Computed values

Compound	Symmetry	Theory	Incompressibility [GPa]	experiment
spinel MnFe2O4	No. 227	r2SCAN+U	172	bulk modulus = 185 GPa (spinel)